| crystal | space group | system | theory | remark | result |
|---|---|---|---|---|---|
| OH-terminated α-Al2O3(0001) with a bridging-OH coverage of 15.3 per nm² | - | reaction O-H* + W(NtBu)2(NMe2)2 → O-W(NtBu)2(NMe2)* + HNMe2 (first ligand exchange), 1.37 nm² cell | ωB97M-V//r2SCAN+rVV10 | not checked against measurements; other bonds change too | reaction energy (from the separated reactants to the separated products) -1.59 eV; reaction energy (from the separated reactants to the adsorbed products, before desorption) -0.76 eV |
| rhombohedral Cl1 H1 Sc1 | R-3m | - | r2SCAN | without dispersion, so weakly bound layers or chains may lie too far apart | lattice constant a (hexagonal axes) 3.489 Å; lattice constant c (hexagonal axes) 27.194 Å |
| self-trapped holes (a peroxide at charge +2) in amorphous InGaZnO4 (cooled at 3 K/ps) | - | on atoms within a few Å of an O site at the top of the valence band, originally bonded to Ga at 1.82 Å, Zn at 1.89 Å, Zn at 1.90 Å | HISS | a learned potential made the glass; not checked against measurements, and a related check on crystals missed; a single hole may be bound too weakly; one site in one model; includes a lasting rearrangement of the glass | transition level below conduction band (+2/+1) 1.99 eV; transition level below conduction band (+1/0) 2.24 eV; transition level above valence band (+2/+1) 1.68 eV; transition level above valence band (+1/0) 1.42 eV |
| In-Ga-Zn oxide (amorphous, 10:1:1 metal atomic ratio) | - | In atom (bonded to 6 O at 2.13 to 2.26 Å), defect-free, quenched sample 1 | HSE06 on r2SCAN geometries | such values missed their lab check, which had only other elements; a learned potential made the glass | quadrupole coupling C_Q of ¹¹⁵In 146 MHz |
| surface reaction cyclo[CH(SiI2)CHCHCHCH](ads) → cyclo[CH(SiI)CHCHCHCH](ads) + I(ads) on tetragonal MoSi2(112) (Si termination) | - | - | harmonic transition-state theory on r2SCAN+rVV10//rev-vdW-DF2 | the same calculation in rev-vdW-DF2 missed its lab check on barriers; the surface itself rearranges | log10 of the forward rate constant in s⁻¹ (200 °C) 7.1; log10 of the forward rate constant in s⁻¹ (300 °C) 8.0; log10 of the forward rate constant in s⁻¹ (400 °C) 8.7; log10 of the backward rate constant in s⁻¹ (300 °C, per site at unit coverages) 4.7 |
| monoclinic HZO (HfZrO4) | Pc | La substituting for Hf neighboring the H interstitial (La_Hf–H_i), polar orthorhombic phase, Hf and Zr in alternate (001) planes, charge 0, C1 symmetry, atom: the defect's H, with 1 O, 1 Zr, 1 Hf and 1 La as neighbours | r2SCAN | - | single-atom (Einstein) wavenumber (stiffest axis, with all other atoms held) 3478 cm-1; single-atom (Einstein) wavenumber (middle axis, with all other atoms held) 922 cm-1; single-atom (Einstein) wavenumber (softest axis, with all other atoms held) 666 cm-1 |
| bare CoSi2(111), ending in a Si-Co-Si trilayer | - | surface Co atom (bonded to 7 Si, and to Cl of the adsorbate; 0.5 Å below the adsorbate-free surface's top heavy atom) beside reacted SiHCl3 (split into Cl2Si (on Co and Si), H (on Si) and Cl (on Co and Si)), coverage 0.91 per nm² | PBEsol ΔSCF on r2SCAN+rVV10 geometries | its lab check passed, but had no case like this; its calibration, in a metal, may not carry over; other products may be lower | core-level Co 2p3/2 binding energy (from the Fermi level, calibrated to one measured line) 778.32 eV |
| Sc-doped polar orthorhombic Hf0.25Zr0.75O2 (Pca2₁) with Sc on 6.25% of cation sites and charge-compensating vacancies on 1.56% of O sites | - | stress-free, one quasi-random Zr23Hf7Sc2O63 cell, single domain, axis 1 the long one and 3 along the polarization as counted from fluorite | PBEsol | not checked against measurements | piezoelectric constant d33 -2.0 pm/V; piezoelectric constant d31 -1.9 pm/V; piezoelectric constant d32 -2.8 pm/V; piezoelectric constant d15 -2.6 pm/V; piezoelectric constant d24 9.3 pm/V; piezoelectric constant d33,f of a clamped film (along c) -3.53 pm/V |
| reaction NbHCp2* → NbH(Cp)* + (Cp)* on Si-terminated NbSi2(10-12) | - | - | harmonic transition-state theory on RPBE//rev-vdW-DF2 | the barrier may be far too high, as the path may not begin at the reactant's lowest pose; the saddle is mainly another motion than the bond's breaking | log10 of the forward rate constant in s⁻¹ (200 °C) -0.5; log10 of the forward rate constant in s⁻¹ (300 °C) 1.9; log10 of the forward rate constant in s⁻¹ (400 °C) 3.6; log10 of the backward rate constant in s⁻¹ (300 °C, per site at unit coverages) -8.3 |
| Al-doped HfO2/SiO2 gate stack on Si(001) | - | Si atom (bonded to 3 Si at 2.35 to 2.37 Å; 0.0 Å from the defect's centre; 0.4 Å into the Si from the Si/SiO2 interface at the channel's lower face) at a Si dangling bond (backed by three Si) (charge -1; 0.4 Å into the Si from the Si/SiO2 interface at the channel's lower face) in a stack | HSE06 ΔSCF | atoms' shifts narrowly missed their lab check; one small model of the interface; the frozen core made Si's shifts 12% too large in test molecules | core-level Si 2p binding-energy shift (relative to the mean line inside the Si without the defect) -1.53 eV |
| In-Ga-Zn oxide (amorphous, 2:1:2 metal atomic ratio) | - | Zn atom (bonded to 5 O; 2.46 Å from the defect) at interstitial H (charge +1; as a hydroxyl; nearest metals Ga at 2.3 Å, Zn at 2.5 Å, In at 2.5 Å, Ga at 2.6 Å and Zn at 2.9 Å) | LAK on r2SCAN geometries | such values missed their lab check; a learned potential made the glass | quadrupole coupling C_Q of ⁶⁷Zn 19.2 MHz |
| iridium (Ir) | - | Ir-vacancy-assisted migration of Ir-site Pd, path: the lowest for long-range travel | PBEsol | - | migration barrier 2.78 eV |
| tetragonal zirconium dioxide (ZrO2) | P42/nmc | Li substituting for Zr (LiZr) | HSE06 | this charge state isn't settled | distance from the Li atom to its nearest neighbour, O (charge +3) 1.80 Å; displacement of the Li atom from the lattice site (charge +3) 0.71 Å |
| Ni(tmeda)Cl2 adsorbed on Ni/Si-terminated NiSi(010) (axes b < a < c) | - | tmeda: tetramethylethylenediamine | r2SCAN+rVV10//rev-vdW-DF2 | the same calculation in rev-vdW-DF2 missed its lab check; may be bound too weakly, as this method favours another spin; some starts fell apart, so it may be short-lived | adsorption energy (negative if bound) -2.58 eV; formation energy (against Ni(s), CH4(g), NH3(g), HCl(g) and H2(g)) 2.49 eV |
| the gas-phase reaction SiH3Me + HF → SiH2MeF + H2 | - | - | transition-state theory on ωB97M-V//PBE0-D3(BJ) | not checked against measurements; the barrier from the reactants' complex may be much higher | log10 of the rate per molecule in s⁻¹ under 100 Pa of the co-reactant (200 °C) -9.6; log10 of the rate per molecule in s⁻¹ under 100 Pa of the co-reactant (300 °C) -7.3; log10 of the rate per molecule in s⁻¹ under 100 Pa of the co-reactant (400 °C) -5.6 |
| a-SiO2 carrying 1.4 free OH nm⁻² | - | ligand transfer O* + SO2Cl2 → O-SO2Cl* + Cl*, which hands Cl to a top Si atom (originally bonded to 4 O), 1.45 nm² cell | rev-vdW-DF2//r2SCAN+rVV10 | not checked against measurements; one patch of a glass that a learned potential made; the site is in a strained three-membered ring; the surface is metastable, as it has a lower form | activation barrier (from the adsorbed state) 2.04 eV; transition-state energy (relative to the separated reactants) 1.51 eV; reverse barrier 2.66 eV; overall barrier (largest rise from any state to a later one) 2.04 eV |
| ZnO(10-10) (wurtzite, clean surface) | - | N atom (in C2H6N; bonded to 2 C, and to 2 Zn of the surface; one of 2 alike) of the adsorbed product of the step Hf(NMe2)3* → Hf(NMe2)2* + NMe2* (earlier: Hf(NMe2)4 dissociates at its bond to NMe2), coverage 0.75 per nm² | PBEsol ΔSCF on r2SCAN+rVV10 geometries | its lab check passed, but had no case like this; the product may have lower forms | core-level N 1s binding energy (from the vacuum level of the adsorbate-free surface, calibrated to one measured line) 403.71 eV |
| bare Mo(110) surface | - | reaction [C6H17N2Si]* + Mo(PhEt)2 → [C6H17N2Si]Mo(PhEt)* + PhEt (Mo(PhEt)2 = bis(ethylbenzene)molybdenum) at a full inhibitor layer of bis(dimethylamino)dimethylsilane (bound by SiMe2(NMe2)2 → SiC6H17N2* + ½ H2; 2.0 per nm²), 1.54 nm² cell | optB88-vdW//r2SCAN+rVV10 | not checked against measurements; a structure isn't fully relaxed | reaction energy (from the separated reactants to the separated products) 2.27 eV |
| charge-compensated Al/Si co-doped polar orthorhombic Hf0.5Zr0.5O2 (Pca2_1) with Al on 12.5% and Si on 6.25% of cation sites and vacancies on 3.12% of O sites | - | stress-free, one quasi-random Hf13Zr13Al4Si2O62 cell, single domain, axis 1 the long one and 3 along the polarization as counted from fluorite | HSE06 | not checked against measurements; the polar phase is strongly distorted; functionals disagree widely | piezoelectric constant d33,f of a clamped film (along c) -3.56 pm/V |
| F_O defect in a-In-Ga-Zn-O with a cation ratio of In:Ga:Zn = 1:2:1 | - | at an O site originally bonded to Ga at 1.85 Å, Zn at 1.94 Å, In at 2.27 Å | r2SCAN | a learned potential made the glass; not checked against measurements; one site in one model; in a larger cell the conduction band may take its electrons | transition level below conduction band (+1/-1) -0.84 eV |
| C | Fd-3m | in biaxial tension in (100), equal strains in the plane, free along its normal | r2SCAN | - | strain normal to the plane (at 24% biaxial strain) -5.1 %; strain normal to the plane (at 26% biaxial strain) -5.8 %; strain normal to the plane (at 28% biaxial strain) -6.6 %; strain normal to the plane (at 30% biaxial strain) -7.4 %; strain normal to the plane (at 32% biaxial strain) -8.3 % |
| reaction GeCl2(OH)(g) + e⁻ → GeCl2(g) + OH⁻(g) | - | - | CCSD(T)//ωB97X-D3(BJ) | not checked against measurements | thermochemical threshold energy at 0 K 0.44 eV |
| an isolated pair of neutral W and Pb atoms | - | lowest electronic state found, spin-unrestricted | scalar-relativistic Hartree-Fock | unlike r2SCAN's | net number of unpaired spins (1.6 Å apart) 4; net number of unpaired spins (2.6 Å apart) 8 |
| charge-compensated Y-doped tetragonal Hf0.5Zr0.5O2 (P42/nmc) with Y on 12.5% of cation sites and vacancies on 3.12% of O sites | - | clamped to the polar phase's (001) plane at +2% biaxial strain, in its own lowest orientation, one quasi-random Hf14Zr14Y4O62 cell | PBEsol | not checked against measurements; the tetragonal cell is distorted, and is tetragonal only on average | shortest edge of the pseudocubic cell 5.064 Å; middle edge of the pseudocubic cell 5.174 Å; longest edge of the pseudocubic cell 5.350 Å |
| Cu/Cu(111), single adatom at a B-type step with alternating Cu and Si edge atoms | - | - | r2SCAN+rVV10 | this method missed its lab check on metal adatoms; the added element's arrangement is assumed | adsorption energy at the step's foot, from the free atom (negative if bound) -3.817 eV |
| gaseous [CuCl]2 | - | name: copper monochloride dimer | r2SCAN-D4//ωB97X-D3(BJ) | - | vertical ionization energy 8.61 eV |
| In-Ga-Zn oxide (amorphous, 4:1:1 metal atomic ratio) | - | O atom (of a hydroxyl; neighbours In at 2.12 Å (which has 5 O), In at 2.21 Å (6 O), Zn at 2.36 Å (5 O); H at 0.984 Å; 0.98 Å from the defect) at interstitial H (charge +1; as a hydroxyl; nearest metals Ga at 2.5 Å, In at 2.5 Å, In at 2.5 Å, Zn at 2.7 Å and In at 3.3 Å), 1 eV broadening, energy scale calibrated to ZnO's measured peak | r2SCAN with a full core hole | not checked against measurements; a learned potential made the glass | peak cross-section of the O K-edge absorption (1st of 4 peaks) 0.92 Mb; peak cross-section of the O K-edge absorption (2nd of 4 peaks) 1.10 Mb; peak cross-section of the O K-edge absorption (3rd of 4 peaks) 0.78 Mb; peak cross-section of the O K-edge absorption (4th of 4 peaks) 0.67 Mb |
| interfacial O in Mo(110)/bcc Ta(110) matched in a coincidence cell | - | one solute atom per 0.63 nm², matched at 9:8 surface cells, rotated by 19.5°, Ta strained by 1.1% and 1.1% | RPBE | not checked against measurements; an idealized interface, with no sites tried inside the Ta; an atom of the conductor has entered the other material | segregation energy from an interstitial site in bulk Mo (negative if bound) (most stable site) -2.30 eV |
| a shorted capacitor of wurtzite Al0.75Sc0.25N (0001) between Ta-ended TaN(111) electrodes | - | 8 cation planes thick, ordered alloy with zigzag chains of the rarer cation, rock-salt TaN strained to fit the film, abrupt single-domain model | PBEsol with a finer k-mesh on r2SCAN+rVV10 geometries | the same calculation in HSE06 missed its lab check; an electrode reconstructed | electron barrier (interface that the polarization points away from) 1.22 eV; electron barrier (interface that the polarization points toward) 1.42 eV; hole barrier (interface that the polarization points away from) 2.35 eV; hole barrier (interface that the polarization points toward) 2.16 eV |
| thermal ALD of IrAl on Al/Ir-terminated IrAl(110) from Ir(CH2CHCH2)(CO)3, then Al(CH3)3, then H2 | - | doses: 10 Pa for 2 s then 100 Pa for 10 s then 100 Pa for 10 s, with 5 s purges | a mean-field microkinetic model on RPBE//rev-vdW-DF2 (worse than guessing on published processes) | this model missed its lab check; growth from the precursor alone may be false; the model has no sink for the precursor's carbon, so any that stays limits growth; self-limited growth, off the film's composition | net Al growth per cycle (200 °C) 0.00 atoms/nm²; net Ir growth per cycle (200 °C) 1.5 atoms/nm²; net Al growth per cycle (300 °C) 0.0088 atoms/nm²; net Ir growth per cycle (300 °C) 4.0 atoms/nm² |
| Si-terminated fluorite CoSi2(111) / CsCl-type IrAl(110) junction | - | listed from the bottom up, strained by up to 2.3%, each crystal's close-packed rows turned from the last one's by 9° | r2SCAN | this method missed its lab check; an idealized interface | work of adhesion (between the lower CoSi2 and the upper IrAl) 2.66 J/m² |
| zincblende aluminum phosphide | - | Mg substituting for Al (MgAl), charge -1, no free-carrier scattering, 1e20 defects/cm³ | r2SCAN + T-matrix and Boltzmann transport | this method missed its lab check on dopants that give free carriers | mean phonon-defect scattering rate from the mass change alone (1 THz) 0.00033 ns⁻¹; mean phonon-defect scattering rate from the mass change alone (1.5 THz) 0.0018 ns⁻¹; mean phonon-defect scattering rate from the mass change alone (2 THz) 0.0066 ns⁻¹; mean phonon-defect scattering rate from the mass change alone (3 THz) 0.055 ns⁻¹; mean phonon-defect scattering rate from the mass change alone (4 THz) 0.32 ns⁻¹; mean phonon-defect scattering rate from the mass change alone (6 THz) 0.70 ns⁻¹ |